Calculated properties

Ca5Sb2Te2 (Cmce, No. 64)
functional: r2SCAN+rVV10
hole mass (along b): 0.24 m_e
hole mass (along c): 0.31 m_e
hole mass (along a): 0.94 m_e